Calculated properties

## hexagonal BN, complex formed by a nitrogen vacancy and nitrogen-site carbon, at the measured lattice, charge +1, spin 1/2, about Cs symmetry, nucleus: B with 2 N at 1.40 to 1.41 Å, 2.85 Å from the atom with the most spin
HSE06 results
remark: in a test radical the isotropic part was over 25% off the all-electron value
isotropic component of the boron-11 hyperfine interaction: -3.53 MHz
axial part b of the boron-11 hyperfine tensor (where A∥ = a + 2b): 0.62 MHz

## substoichiometric polar Pca2_1 ZrO2 with uncompensated oxygen vacancies occupying 3.12% of the O sublattice, (001) film at +2% biaxial strain, Zr32O62 cell, uniform polarization reversal with oxygen crossing the cation planes, through Pbcm
LDA results
remark: not checked against measurements
switching barrier E_b: 89.7 meV per formula unit
energy of the switched state relative to the initial state, with the dopant sites unchanged: 2.5 meV per formula unit
½ΔP on switching, c-axis component: 63.9 μC/cm²

## SnBaO3 (Pm-3m, no. 221), cubic perovskite structure, in tension along [111], other stresses relaxed
r²SCAN results
energy relative to the unstrained structure at 1% tensile strain: 1.1 meV per atom
energy relative to the unstrained structure at 2.5% tensile strain: 6.7 meV per atom
energy relative to the unstrained structure at 5% tensile strain: 26.0 meV per atom
energy relative to the unstrained structure at 7.5% tensile strain: 56.2 meV per atom
energy relative to the unstrained structure at 10% tensile strain: 96.2 meV per atom

## Au (Fm-3m, no. 225), substitutional osmium impurity
optB86b-vdW on r²SCAN geometries results
atomic magnetic moment of osmium: 0 μB